Relaxed structures from a DFT study of interstitial O near the interface of amorphous SiO2 on amorphous InGaZnO4 (model 2)

They can include metastable forms and reference structures, such as a clean host or a free molecule. Learned potentials proposed many of the starting structures, and made any amorphous part.

A periodic cell (Ga20In20O151Si35Zn20), relaxed in r2SCAN:
246
Lattice="11 0 0 0 11 0 0 0 26.7144" pbc="T T T"
In 8.488 5.877 0.105
In 0.03 9.008 0.051
Zn 9.222 1.16 0.19
O 3.531 9.038 0.168
O 7.314 4.05 0.469
Zn 10.795 3.562 0.606
O 6.71 6.915 0.723
O 6.9 9.49 0.87
O 9.805 10.524 1.002
Zn 2.667 7.544 1.248
O 9.734 7.75 1.243
Ga 2.537 10.494 1.152
O 6.958 1.567 1.295
Zn 5.97 10.982 1.546
Zn 2.401 2.506 1.744
O 3.948 6.21 1.687
O 9.643 2.442 1.799
O 1.416 9.145 1.823
O 4.147 10.963 1.947
O 1.087 4.06 2.024
O 9.109 5.295 2.101
O 1.604 0.841 2.187
In 8.544 9.197 2.259
Zn 10.694 6.529 2.376
Zn 10.565 0.712 2.488
In 7.865 3.352 2.515
In 5.725 6.615 2.563
O 1.472 6.8 2.938
O 3.591 3.3 2.955
In 2.827 5.201 3.183
O 7.465 7.627 3.431
O 6.75 5.042 3.612
Ga 4.468 10.185 3.63
O 8.916 10.794 3.554
O 6.648 2.115 3.679
In 0.024 3.568 3.74
Ga 1.572 8.543 3.656
O 3.469 8.667 3.732
O 6.313 10.252 3.663
Ga 8.487 5.92 3.832
Zn 4.796 2.368 4.084
Zn 1.89 0.825 4.312
O 0.135 1.617 4.29
O 9.137 4.043 4.404
O 4.425 6.207 4.415
O 10.036 6.736 4.426
Ga 7.356 0.641 4.528
O 3.82 0.61 4.589
O 0.894 9.983 4.635
O 1.514 4.61 5.068
Zn 6.894 8.623 5.083
Zn 10.078 0.037 5.174
Ga 5.727 5.097 5.305
Ga 3.687 7.659 5.45
O 1.752 7.737 5.559
O 8.659 1.282 5.731
O 4.54 3.627 5.651
O 5.023 9.003 5.873
In 0.216 6.297 6.117
O 6.628 6.706 6.111
O 8.293 9.527 6.07
Ga 2.726 3.613 6.154
O 6.184 0.901 6.298
O 2.326 1.8 6.32
In 9.025 3.225 6.405
O 7.033 4.203 6.397
Ga 1.081 9.445 6.483
In 4.297 0.053 6.579
O 3.955 6.691 7.05
O 10.987 10.936 6.959
O 9.532 5.292 7.122
Zn 6.127 2.683 7.264
Ga 7.713 5.772 7.316
O 2.696 9.826 7.273
Zn 7.861 0.396 7.364
Ga 0.856 1.469 7.439
O 10.852 3.001 7.455
Zn 5.563 7.756 7.457
O 10.842 8.299 7.451
Ga 9.023 8.815 7.561
O 2.766 4.116 7.916
O 8.014 2.287 8.149
O 1.044 6.091 8.193
O 8.172 7.384 8.345
Ga 2.948 5.952 8.373
O 4.374 0.614 8.621
Zn 10.99 4.496 8.684
O 8.366 10.101 8.783
Zn 3.303 2.498 8.873
O 5.369 3.057 8.999
O 5.413 8.77 9.007
O 1.636 1.416 9.112
O 7.168 5.226 9.065
Ga 0.633 7.802 9.227
In 3.513 9.693 9.2
O 2.548 7.734 9.567
Ga 8.581 2.708 9.821
O 4.148 5.752 9.816
Ga 8.684 6.168 9.809
Ga 5.628 4.637 9.917
O 0.485 9.56 10.042
Zn 9.822 10.563 10.016
O 9.927 1.499 10.189
O 9.472 4.386 10.16
O 10.298 7.061 10.239
In 7.005 8.946 10.295
In 5.256 1.347 10.436
Ga 0.661 1.988 10.533
O 1.02 3.807 10.841
O 3.665 2.634 10.853
O 7.33 2.163 11.104
Ga 3.671 7.075 11.138
O 3.475 10.583 11.077
O 7.855 7.125 11.169
O 6.083 10.627 11.31
O 8.713 9.738 11.519
Ga 2.718 3.909 11.664
In 1.548 10.113 11.746
O 5.885 4.739 11.75
O 5.283 7.87 11.848
Zn 10.561 4.683 11.911
O 0.892 1.099 12.112
O 2.96 5.68 12.24
In 9.643 7.949 12.236
O 2.692 8.261 12.296
In 7.632 0.407 12.426
Zn 6.91 3.394 12.675
In 6.672 6.416 12.76
In 4.381 9.641 12.77
O 10.759 6.306 12.856
Zn 1.445 7.047 13.18
O 0.287 9.068 13.304
O 2.591 3.412 13.438
O 6.178 1.833 13.481
O 8.075 4.747 13.518
O 10.337 3.473 13.606
O 8.99 0.749 13.837
O 8.15 7.588 13.82
O 2.433 10.493 13.804
In 0.943 2.106 13.898
O 5.597 10.472 14.197
In 3.459 5.081 14.26
O 5.273 6.226 14.401
Si 1.127 9.858 14.485
Si 9.17 4.112 14.566
Si 5.61 0.991 14.755
O 0.163 0.076 15.002
Si 9.52 0.003 15.134
O 2.164 6.504 15.084
O 4.155 1.54 15.229
Si 8.164 8.122 15.346
O 8.945 9.521 15.317
O 8.287 3.048 15.42
O 4.024 8.244 15.597
O 1.636 2.472 15.744
O 9.853 5.031 15.739
Si 5.297 7.243 15.698
O 6.602 8.149 15.803
O 1.426 8.916 15.756
O 6.597 1.159 16.046
Si 2.52 7.774 16.046
Si 3.165 2.419 16.135
O 3.875 3.994 16.151
O 9.19 0.809 16.486
Si 7.982 1.876 16.484
O 8.892 7.266 16.489
O 5.092 6.231 16.946
Si 9.399 5.855 17.064
Si 4.646 4.756 17.422
O 2.564 7.53 17.627
O 3.188 1.964 17.673
O 5.908 3.896 17.858
O 8.213 5.1 17.865
O 7.98 2.448 17.993
O 10.55 6.164 18.161
O 0.768 0.801 18.419
Si 7.4 3.86 18.496
O 3.633 4.862 18.648
Si 2.041 1.79 18.791
Si 2.572 7.947 19.19
O 1.423 3.209 19.258
O 9.893 9.792 19.266
O 2.996 9.482 19.447
Si 10.878 0.071 19.577
Si 10.86 6.562 19.71
O 1.115 7.572 19.754
O 2.915 1.105 19.975
O 3.629 7.072 20.022
O 7.394 3.91 20.104
Si 3.813 5.484 20.143
O 9.947 1.15 20.372
O 9.686 7.434 20.432
O 0.166 5.173 20.51
Si 2.583 10.627 20.531
Si 9.308 9.004 20.608
O 0.985 10.534 20.646
Si 1.293 4.009 20.661
O 5.297 5.316 20.683
O 2.696 4.745 21.039
O 7.716 9.082 20.968
Si 6.495 4.469 21.333
Si 9.434 0.598 21.819
O 1.019 2.874 21.781
O 9.85 9.982 21.845
O 7.811 0.561 21.93
O 3.229 10.494 21.976
O 5.796 3.246 22.125
Si 7.268 10.034 22.237
O 7.344 5.431 22.282
O 5.678 9.899 22.34
O 10.103 1.508 22.969
Si 4.422 10.629 23.034
Si 0.522 2.275 23.189
O 8.828 7.394 23.346
O 4.898 1.129 23.389
O 9.653 4.982 23.391
Si 5.296 2.675 23.532
Si 8.286 5.863 23.522
O 7.876 9.732 23.717
O 1.469 1.24 24.026
O 3.95 3.402 24.125
O 0.533 3.504 24.221
O 0.969 6.038 24.25
Si 8.896 8.65 24.37
O 3.895 9.947 24.388
Si 10.82 4.913 24.484
O 6.501 2.958 24.6
O 3.242 7.382 24.791
O 10.336 9.149 24.832
O 7.613 5.633 24.941
Si 2.082 6.403 25.368
O 5.6 8.359 25.446
Si 4.015 8.69 25.388
Si 1.316 1.282 25.656
Si 3.513 3.565 25.675
O 8.182 8.155 25.771
O 2.776 4.984 25.884
O 10.289 4.939 26.037
O 10.907 1.878 26.187
Si 6.457 3.101 26.215
O 2.49 2.37 26.252
O 1.594 10.82 26.273
O 7.209 1.577 26.52
Si 6.76 8.261 26.532
O 4.863 3.284 26.57
O 1.324 7.16 26.578

A periodic cell (Ga20In20O151Si35Zn20), relaxed in r2SCAN:
246
Lattice="11 0 0 0 11 0 0 0 26.7144" pbc="T T T"
In 8.594 6.136 0.098
In 0.031 9.059 0.094
O 3.463 9.058 0.093
Zn 9.423 1.191 0.233
O 7.51 1.465 0.329
O 4.858 1.656 0.405
O 7.173 2.937 0.4
Zn 10.876 3.667 0.635
O 6.676 6.99 0.753
O 6.868 9.593 0.892
Ga 2.624 10.517 1.145
O 9.89 10.525 1.063
Zn 5.959 0.265 1.169
Zn 2.672 7.55 1.196
O 9.751 7.68 1.285
Zn 3.254 2.197 1.486
O 3.949 6.206 1.656
O 1.433 9.253 1.828
O 9.791 2.463 1.891
O 8.794 5.18 1.964
O 4.287 10.729 1.965
O 1.851 0.987 2.15
O 0.823 4.56 2.101
Zn 10.842 6.406 2.344
In 8.507 9.196 2.302
Zn 10.765 0.696 2.478
In 7.981 3.286 2.639
In 5.71 6.583 2.59
O 1.597 6.938 2.921
O 3.584 3.302 2.973
In 2.802 5.209 3.139
O 6.632 1.877 3.341
O 7.496 7.569 3.442
O 9.001 10.779 3.55
Ga 1.665 8.629 3.647
Ga 4.638 10.137 3.639
In 0.088 3.529 3.729
O 6.725 4.982 3.65
Ga 8.486 5.897 3.75
O 3.547 8.685 3.814
O 6.457 10.092 3.829
Zn 4.875 2.378 4.087
Zn 2.048 0.871 4.251
O 0.252 1.589 4.258
O 10.11 6.599 4.299
O 9.161 4.009 4.372
O 4.432 6.197 4.418
Ga 7.416 0.583 4.479
O 3.962 0.6 4.564
O 0.987 10.033 4.644
O 1.564 4.601 5.06
Zn 10.153 0.073 5.154
Zn 6.937 8.582 5.158
Ga 5.737 5.108 5.331
Ga 3.709 7.653 5.475
O 4.594 3.602 5.642
O 1.769 7.748 5.589
O 8.687 1.318 5.654
O 5.045 8.979 5.983
Ga 2.776 3.604 6.142
In 0.259 6.286 6.077
O 6.647 6.705 6.134
O 8.346 9.533 6.106
O 6.23 0.93 6.267
O 2.385 1.786 6.295
In 9.06 3.233 6.406
O 7.068 4.2 6.408
Ga 1.116 9.453 6.488
In 4.353 0.035 6.574
O 3.986 6.635 7.047
O 0.005 10.944 6.953
O 9.57 5.299 7.078
Zn 7.91 0.376 7.313
Zn 6.177 2.671 7.279
Ga 7.752 5.773 7.318
O 2.712 9.862 7.296
Ga 0.91 1.463 7.417
O 10.903 2.999 7.422
Zn 5.565 7.722 7.511
O 10.878 8.3 7.461
Ga 9.07 8.817 7.597
O 2.809 4.091 7.908
O 8.071 2.26 8.136
O 1.069 6.072 8.186
Ga 2.968 5.928 8.379
O 8.215 7.374 8.354
O 4.437 0.595 8.625
Zn 0.022 4.482 8.672
O 8.383 10.103 8.801
Zn 3.353 2.479 8.866
O 5.419 3.044 9.01
O 1.677 1.411 9.097
O 7.203 5.22 9.066
O 5.419 8.715 9.075
Ga 0.662 7.788 9.225
In 3.537 9.69 9.208
O 2.575 7.716 9.563
Ga 8.616 2.684 9.819
O 4.175 5.734 9.821
Ga 8.714 6.16 9.821
Ga 5.664 4.63 9.92
O 0.51 9.55 10.042
Zn 9.847 10.554 10.031
O 9.505 4.369 10.148
O 9.97 1.487 10.186
O 10.328 7.053 10.246
In 7.038 8.946 10.312
In 5.297 1.334 10.445
Ga 0.705 1.967 10.528
O 3.697 2.615 10.848
O 1.048 3.788 10.845
O 7.369 2.142 11.113
Ga 3.702 7.061 11.141
O 3.495 10.568 11.091
O 7.878 7.113 11.181
O 6.104 10.614 11.336
O 8.737 9.731 11.536
Ga 2.748 3.887 11.661
O 5.921 4.723 11.753
In 1.566 10.089 11.754
Zn 10.582 4.653 11.915
O 5.299 7.85 11.89
O 0.921 1.082 12.115
O 2.99 5.655 12.242
In 9.664 7.933 12.248
O 2.702 8.239 12.292
In 7.652 0.389 12.457
Zn 6.942 3.378 12.682
In 6.692 6.401 12.775
In 4.397 9.627 12.789
O 10.769 6.279 12.857
Zn 1.471 6.992 13.148
O 0.286 9.06 13.296
O 2.619 3.374 13.431
O 6.201 1.829 13.506
O 8.095 4.729 13.538
O 10.36 3.461 13.633
O 8.159 7.585 13.831
O 2.44 10.461 13.823
O 9.007 0.748 13.868
In 0.965 2.083 13.905
O 5.622 10.466 14.213
In 3.489 5.031 14.264
O 5.291 6.181 14.421
Si 1.126 9.826 14.492
Si 9.191 4.104 14.59
Si 5.635 0.983 14.779
O 0.172 0.043 15.03
O 2.162 6.443 15.045
Si 9.527 10.996 15.166
O 4.174 1.513 15.259
O 8.927 9.521 15.343
Si 8.147 8.121 15.355
O 8.315 3.048 15.465
O 4.005 8.19 15.605
Si 5.293 7.209 15.71
O 1.411 8.854 15.745
O 1.658 2.452 15.752
O 9.861 5.041 15.758
O 6.579 8.143 15.794
Si 2.498 7.702 16.021
O 6.618 1.162 16.075
Si 3.18 2.385 16.166
O 3.897 3.958 16.18
O 9.205 0.805 16.521
Si 8.001 1.878 16.528
O 8.85 7.256 16.505
O 5.106 6.204 16.968
Si 9.388 5.859 17.079
Si 4.662 4.729 17.448
O 2.512 7.396 17.591
O 3.183 1.917 17.703
O 5.926 3.883 17.906
O 8.23 5.088 17.905
O 7.993 2.445 18.045
O 10.536 6.208 18.163
O 0.722 0.808 18.404
Si 7.413 3.859 18.554
O 3.644 4.817 18.67
Si 2.017 1.757 18.807
Si 2.566 7.877 19.133
O 1.428 3.196 19.251
O 2.951 9.435 19.29
O 9.775 9.834 19.261
Si 10.823 0.066 19.547
Si 10.835 6.568 19.721
O 1.142 7.507 19.778
O 2.844 1.019 20.001
O 3.673 7.061 19.967
O 7.392 3.955 20.167
Si 3.791 5.47 20.154
O 9.977 1.17 20.4
Si 2.516 10.498 20.446
O 0.083 5.148 20.488
O 9.691 7.474 20.454
O 0.922 10.402 20.546
Si 1.245 4.018 20.635
Si 9.273 9.035 20.629
O 5.226 5.231 20.78
O 2.614 4.803 21.025
O 7.687 9.104 21.012
Si 6.49 4.48 21.416
O 0.991 2.882 21.749
Si 9.45 0.631 21.846
O 7.828 0.607 21.947
O 9.835 10.006 21.867
O 3.139 10.164 21.875
O 5.943 3.242 22.289
O 5.656 10.05 22.32
Si 7.247 10.098 22.25
O 7.251 5.527 22.358
O 4.385 1.255 22.909
Si 4.281 10.653 22.89
O 10.109 1.555 22.997
Si 0.515 2.358 23.188
Si 5.046 2.605 23.449
O 9.537 4.949 23.415
O 8.791 7.391 23.463
Si 8.209 5.87 23.614
O 7.822 9.754 23.733
O 3.817 3.571 23.949
O 1.483 1.357 24.027
O 0.737 6.28 24.133
O 0.564 3.652 24.151
Si 10.76 5.007 24.449
Si 8.85 8.703 24.412
O 3.943 10.126 24.371
O 3.091 7.631 24.59
O 5.991 2.316 24.752
O 10.274 9.226 24.887
O 7.593 5.598 25.065
Si 1.909 6.684 25.174
Si 3.968 8.813 25.307
O 5.538 8.403 25.447
Si 3.38 3.923 25.471
O 2.561 5.267 25.647
Si 1.409 1.459 25.658
O 8.12 8.222 25.821
O 10.308 5.031 26.028
O 2.508 2.662 26.148
O 10.982 2.027 26.195
O 1.725 0.019 26.284
Si 5.712 2.727 26.29
O 4.773 4.053 26.32
O 1.271 7.348 26.498
Si 6.675 8.342 26.571

A periodic cell (Ga20In20O151Si35Zn20, charge +2), relaxed in r2SCAN:
246
Lattice="11 0 0 0 11 0 0 0 26.7144" pbc="T T T"
In 10.996 9.022 0.02
O 6.991 1.489 0.139
In 8.425 5.847 0.076
O 3.497 8.999 0.146
Zn 9.011 1.152 0.201
O 7.249 3.988 0.517
Zn 10.665 3.53 0.571
O 6.706 6.93 0.748
Zn 5.871 0.194 0.875
O 6.777 9.499 0.888
O 9.724 10.533 0.971
Ga 2.558 10.482 1.078
Zn 2.637 7.513 1.215
O 9.723 7.769 1.232
Zn 2.149 2.527 1.489
O 4.243 0.01 1.75
O 9.551 2.411 1.796
O 3.925 6.195 1.75
O 1.417 9.185 1.811
O 1.016 4.068 1.988
O 9.084 5.33 2.109
O 1.642 0.839 2.154
In 8.486 9.19 2.203
Zn 10.59 0.701 2.384
Zn 10.693 6.575 2.355
In 7.882 3.478 2.533
In 5.725 6.666 2.576
O 4.734 3.057 2.698
O 3.438 3.37 2.697
O 1.464 6.881 2.941
O 6.809 1.94 3.402
In 2.83 5.371 3.351
Ga 4.589 10.297 3.433
O 7.48 7.66 3.453
O 9.055 10.718 3.545
Ga 1.631 8.635 3.637
In 10.997 3.616 3.726
O 6.757 5.094 3.66
O 3.526 8.823 3.745
O 6.384 10.186 3.801
Ga 8.482 5.997 3.851
Zn 1.935 0.867 4.242
O 0.165 1.649 4.215
Ga 7.546 0.553 4.352
O 3.86 0.666 4.45
Zn 5.189 2.234 4.443
O 9.117 4.053 4.413
O 4.465 6.376 4.426
O 10.067 6.728 4.433
O 0.948 10.056 4.652
O 1.532 4.624 5.013
Zn 10.187 0.111 5.128
Zn 6.89 8.668 5.138
O 4.397 3.796 5.321
Ga 5.71 5.194 5.329
O 1.781 7.792 5.547
Ga 3.715 7.802 5.495
O 8.624 1.274 5.708
O 5.913 1.331 6.037
O 5.042 9.075 6.018
Ga 2.716 3.615 6.123
O 6.657 6.743 6.133
O 2.344 1.791 6.249
In 0.21 6.35 6.152
O 8.28 9.566 6.171
In 9.02 3.266 6.4
O 6.953 4.206 6.433
In 4.255 0.097 6.52
Ga 1.075 9.471 6.494
O 3.988 6.697 7.026
O 10.952 10.981 6.955
O 9.511 5.296 7.114
Ga 7.699 5.768 7.349
O 2.671 9.894 7.286
Zn 8.254 0.367 7.405
Ga 0.886 1.489 7.422
Zn 6.231 2.652 7.433
O 10.892 3.031 7.387
Zn 5.587 7.761 7.513
O 10.861 8.297 7.451
Ga 9.031 8.768 7.623
O 2.869 4.112 7.866
O 8.071 2.236 8.15
O 1.07 6.057 8.165
Ga 2.984 5.97 8.362
O 8.164 7.355 8.389
O 4.47 0.61 8.58
Zn 0.027 4.469 8.723
O 8.443 10.072 8.848
Zn 3.379 2.514 8.874
O 1.709 1.453 9.064
O 5.4 3.044 9.087
O 7.2 5.176 9.09
O 5.424 8.72 9.088
In 3.554 9.7 9.187
Ga 0.671 7.8 9.251
O 2.579 7.72 9.526
O 4.174 5.742 9.813
Ga 8.713 6.131 9.844
Ga 8.617 2.664 9.871
Ga 5.661 4.647 9.975
O 0.53 9.557 10.048
O 10.008 1.478 10.101
Zn 9.849 10.534 10.135
O 9.502 4.348 10.164
O 10.323 7.048 10.226
In 7.008 8.892 10.385
In 5.231 1.293 10.514
Ga 0.73 1.977 10.516
O 1.05 3.813 10.792
O 3.648 2.617 10.853
O 7.365 2.111 11.125
Ga 3.727 7.064 11.145
O 3.519 10.601 11.064
O 7.893 7.073 11.21
O 6.095 10.591 11.349
O 8.718 9.704 11.578
Ga 2.732 3.928 11.666
O 5.901 4.718 11.791
In 1.592 10.107 11.757
Zn 10.59 4.632 11.936
O 5.336 7.853 11.875
O 0.919 1.091 12.094
O 3.002 5.684 12.25
In 9.666 7.923 12.286
O 2.737 8.264 12.261
In 7.594 0.354 12.529
Zn 6.955 3.368 12.692
O 10.833 6.29 12.806
In 6.708 6.381 12.821
In 4.406 9.621 12.802
Zn 1.502 7.051 13.203
O 0.336 9.033 13.306
O 2.591 3.408 13.421
O 6.154 1.84 13.487
O 8.119 4.727 13.504
O 10.37 3.467 13.612
O 9.03 0.76 13.834
O 2.463 10.472 13.797
In 0.961 2.084 13.903
O 8.192 7.554 13.852
O 5.662 10.478 14.187
In 3.473 5.052 14.294
O 5.285 6.206 14.421
Si 1.156 9.842 14.496
Si 9.198 4.104 14.58
Si 5.62 0.994 14.78
O 0.188 0.067 14.985
Si 9.542 0.005 15.14
O 2.186 6.506 15.082
O 4.153 1.499 15.252
O 8.952 9.525 15.293
O 8.314 3.038 15.42
Si 8.185 8.118 15.373
O 4.043 8.235 15.606
O 1.653 2.477 15.736
O 9.862 5.048 15.735
Si 5.311 7.226 15.722
O 6.617 8.133 15.804
O 1.452 8.912 15.768
O 6.62 1.169 16.052
Si 2.541 7.766 16.071
Si 3.174 2.395 16.161
O 3.9 3.963 16.162
O 9.213 0.807 16.491
Si 8.008 1.879 16.503
O 8.921 7.281 16.518
O 5.093 6.213 16.962
Si 9.411 5.856 17.078
Si 4.653 4.736 17.446
O 2.575 7.52 17.647
O 3.168 1.936 17.691
O 5.918 3.884 17.888
O 8.215 5.099 17.86
O 8.004 2.454 18.005
O 10.566 6.15 18.167
O 0.743 0.772 18.411
Si 7.415 3.861 18.516
O 3.613 4.832 18.647
Si 2.007 1.765 18.801
Si 2.574 7.921 19.22
O 1.381 3.184 19.253
O 9.852 9.769 19.253
O 2.99 9.455 19.489
Si 10.842 0.044 19.564
Si 10.849 6.548 19.722
O 1.115 7.543 19.776
O 2.871 1.085 19.994
O 3.631 7.032 20.038
O 7.414 3.917 20.125
Si 3.783 5.439 20.152
O 9.906 1.131 20.346
O 9.669 7.419 20.434
O 0.122 5.153 20.519
Si 2.539 10.607 20.549
Si 9.268 8.982 20.595
O 0.941 10.504 20.641
Si 1.247 3.989 20.651
O 5.252 5.217 20.705
O 2.649 4.715 21.037
O 7.673 9.037 20.955
Si 6.498 4.453 21.352
Si 9.359 0.586 21.779
O 0.956 2.864 21.779
O 9.788 9.974 21.834
O 7.737 0.534 21.879
O 3.161 10.499 22.011
O 5.897 3.22 22.208
Si 7.21 10.007 22.201
O 7.298 5.49 22.27
O 5.619 9.867 22.314
O 9.995 1.513 22.94
Si 4.388 10.617 23.026
Si 0.42 2.257 23.159
O 4.888 1.103 23.408
O 9.579 4.967 23.398
O 8.819 7.401 23.373
Si 8.237 5.886 23.515
Si 5.328 2.636 23.577
O 7.805 9.729 23.7
O 1.348 1.196 23.995
O 3.967 3.388 24.127
O 0.438 3.458 24.235
O 0.91 6.001 24.252
Si 8.851 8.682 24.361
O 3.883 9.939 24.402
Si 10.753 4.885 24.474
O 6.475 2.856 24.723
O 3.185 7.357 24.769
O 10.285 9.205 24.824
O 7.544 5.66 24.936
Si 2.03 6.376 25.352
O 5.556 8.304 25.444
Si 3.977 8.652 25.354
Si 1.199 1.248 25.61
Si 3.474 3.548 25.649
O 8.147 8.201 25.785
O 2.739 4.966 25.88
O 10.224 4.925 26.037
O 10.804 1.814 26.222
O 2.39 2.361 26.187
Si 6.375 2.953 26.337
O 1.541 10.806 26.254
Si 6.718 8.264 26.527
O 4.762 3.215 26.62
O 1.284 7.143 26.573

A periodic cell (Ga20In20O151Si35Zn20, charge +2), relaxed in r2SCAN:
246
Lattice="11 0 0 0 11 0 0 0 26.7144" pbc="T T T"
In 8.431 5.856 0.011
In 0.064 9.056 0.049
O 7.048 1.491 0.128
Zn 9.04 1.135 0.203
O 3.541 9.051 0.172
O 7.295 4.004 0.452
Zn 10.725 3.526 0.55
O 6.738 6.947 0.735
O 6.889 9.516 0.963
Ga 2.629 10.523 1.116
O 9.793 10.555 1.057
Zn 6.069 0.261 1.185
Zn 2.691 7.569 1.236
O 9.8 7.787 1.245
Zn 2.334 2.589 1.639
O 3.967 6.22 1.688
O 4.311 0.001 1.849
O 9.57 2.404 1.769
O 1.472 9.207 1.831
O 1.004 4.111 1.979
O 9.105 5.348 2.051
O 1.719 0.861 2.192
Zn 10.761 6.5 2.273
In 8.571 9.137 2.275
Zn 10.649 0.741 2.387
In 7.962 3.516 2.452
In 5.752 6.614 2.55
O 1.505 6.85 2.916
O 6.868 1.073 3.037
O 3.389 3.283 3.042
O 6.311 2.387 3.149
In 2.832 5.256 3.185
O 7.513 7.56 3.452
Ga 4.571 10.186 3.487
O 6.765 5.042 3.62
Ga 1.613 8.594 3.642
O 9.017 10.607 3.676
In 0.074 3.626 3.769
Ga 8.533 5.944 3.821
O 3.507 8.717 3.757
O 6.322 9.891 3.93
Zn 4.621 2.348 4.138
O 0.158 1.631 4.16
Zn 1.962 0.872 4.291
O 9.137 4.018 4.358
O 4.438 6.217 4.406
O 10.105 6.695 4.393
O 3.908 0.553 4.565
O 0.936 10.037 4.643
Ga 7.467 0.203 4.727
Zn 10.227 0.124 5.123
O 1.512 4.669 5.074
Zn 6.812 8.414 5.162
Ga 5.725 5.085 5.292
Ga 3.675 7.647 5.464
O 1.755 7.774 5.553
O 8.722 1.242 5.727
O 4.532 3.623 5.652
O 4.989 8.906 6.044
In 0.208 6.326 6.134
O 6.589 6.668 6.14
O 8.119 9.553 6.099
O 6.246 0.904 6.226
O 2.271 1.841 6.184
Ga 2.704 3.653 6.151
In 9.033 3.236 6.388
O 7.036 4.178 6.366
Ga 1.092 9.455 6.487
In 4.397 10.943 6.562
O 10.993 10.973 6.926
O 3.92 6.589 7.024
O 9.518 5.283 7.068
Zn 6.121 2.68 7.248
Ga 7.721 5.751 7.314
O 2.682 9.888 7.285
Ga 0.884 1.497 7.41
O 10.86 3.015 7.428
O 10.81 8.329 7.418
Zn 7.919 0.452 7.45
Zn 5.485 7.636 7.579
Ga 8.981 8.841 7.555
O 2.72 4.096 7.926
O 7.998 2.317 8.139
O 1.009 6.095 8.185
O 8.167 7.376 8.312
Ga 2.908 5.951 8.394
O 4.432 0.616 8.581
Zn 0.033 4.463 8.728
O 8.367 10.109 8.796
Zn 3.35 2.498 8.859
O 5.355 3.068 8.971
O 7.159 5.224 9.048
O 1.686 1.435 9.065
O 5.378 8.744 9.059
Ga 0.617 7.826 9.226
In 3.493 9.712 9.21
O 2.533 7.729 9.531
Ga 8.583 2.703 9.837
O 4.149 5.761 9.802
Ga 8.677 6.171 9.808
Ga 5.626 4.642 9.921
O 0.49 9.588 10.016
O 9.958 1.502 10.097
O 9.464 4.387 10.149
Zn 9.798 10.558 10.073
O 10.274 7.094 10.223
In 6.963 8.922 10.359
In 5.256 1.332 10.46
Ga 0.684 1.978 10.497
O 3.681 2.658 10.824
O 1.02 3.813 10.773
O 7.323 2.134 11.09
Ga 3.688 7.074 11.141
O 3.468 10.612 11.072
O 7.843 7.106 11.171
O 6.059 10.616 11.322
O 8.684 9.73 11.537
Ga 2.707 3.926 11.643
O 5.894 4.728 11.737
In 1.539 10.114 11.745
Zn 10.547 4.639 11.917
O 5.293 7.874 11.863
O 0.887 1.104 12.08
O 2.968 5.683 12.233
In 9.627 7.948 12.255
O 2.692 8.269 12.258
In 7.563 0.368 12.506
Zn 6.925 3.386 12.671
O 10.794 6.304 12.775
In 6.674 6.393 12.784
In 4.359 9.639 12.798
Zn 1.463 7.05 13.188
O 0.293 9.048 13.29
O 2.571 3.401 13.396
O 6.141 1.857 13.474
O 8.092 4.739 13.488
O 10.345 3.481 13.597
O 9.005 0.763 13.81
O 8.164 7.561 13.821
O 2.427 10.482 13.788
In 0.932 2.09 13.89
O 5.634 10.497 14.164
In 3.443 5.05 14.274
O 5.259 6.199 14.39
Si 1.121 9.848 14.482
Si 9.172 4.116 14.566
Si 5.596 1.01 14.763
O 0.158 0.074 14.976
Si 9.511 0.009 15.119
O 2.152 6.502 15.059
O 4.13 1.519 15.232
Si 8.158 8.12 15.344
O 8.923 9.528 15.267
O 8.293 3.044 15.404
O 4.013 8.232 15.561
O 1.631 2.489 15.721
O 9.839 5.056 15.723
Si 5.284 7.227 15.686
O 1.419 8.907 15.746
O 6.588 8.137 15.767
O 6.593 1.179 16.037
Si 2.515 7.765 16.041
Si 3.15 2.407 16.149
O 3.868 3.978 16.151
O 9.182 0.807 16.471
Si 7.984 1.885 16.486
O 8.889 7.285 16.494
O 5.07 6.222 16.934
Si 9.389 5.867 17.067
Si 4.64 4.746 17.428
O 2.565 7.519 17.616
O 3.155 1.948 17.678
O 5.909 3.89 17.845
O 8.2 5.106 17.852
O 7.99 2.458 17.989
O 10.54 6.168 18.159
O 0.742 0.794 18.42
Si 7.397 3.864 18.496
O 3.628 4.843 18.651
Si 2.013 1.778 18.807
Si 2.57 7.934 19.186
O 1.4 3.198 19.271
O 9.855 9.793 19.274
O 2.986 9.472 19.439
Si 10.853 0.062 19.58
Si 10.849 6.562 19.712
O 1.114 7.557 19.747
O 2.888 1.091 19.987
O 3.633 7.059 20.009
O 7.382 3.909 20.102
Si 3.799 5.471 20.149
O 9.935 1.151 20.378
O 9.682 7.435 20.443
O 0.138 5.17 20.511
Si 2.558 10.606 20.528
Si 9.287 9 20.619
O 0.961 10.508 20.639
Si 1.268 4.011 20.665
O 5.271 5.28 20.709
O 2.669 4.748 21.04
O 7.698 9.062 20.993
Si 6.511 4.49 21.341
Si 9.404 0.601 21.816
O 0.992 2.895 21.806
O 7.781 0.559 21.924
O 9.824 9.986 21.858
O 3.196 10.464 21.979
O 5.888 3.29 22.225
O 7.384 5.516 22.207
Si 7.245 10.034 22.242
O 5.657 9.887 22.355
O 10.061 1.515 22.975
Si 4.397 10.632 23.02
Si 0.478 2.277 23.192
O 4.858 1.141 23.349
O 9.658 5.018 23.384
O 8.875 7.439 23.374
Si 8.299 5.916 23.47
Si 5.319 2.659 23.575
O 7.847 9.752 23.738
O 1.42 1.236 24.038
O 3.975 3.401 24.173
O 0.48 3.485 24.262
O 0.989 6.024 24.275
Si 8.897 8.704 24.384
O 3.883 9.964 24.398
Si 10.814 4.923 24.479
O 6.48 2.835 24.71
O 3.272 7.375 24.827
O 7.567 5.67 24.867
O 10.322 9.242 24.862
Si 2.102 6.398 25.388
Si 4.031 8.705 25.382
O 5.622 8.421 25.485
Si 1.253 1.279 25.656
Si 3.509 3.557 25.705
O 8.197 8.194 25.802
O 2.789 4.984 25.93
O 10.259 4.957 26.034
O 10.828 1.815 26.225
O 2.416 2.393 26.266
Si 6.412 2.931 26.323
O 1.588 10.833 26.298
O 1.337 7.171 26.594
Si 6.779 8.319 26.569
O 4.808 3.206 26.659
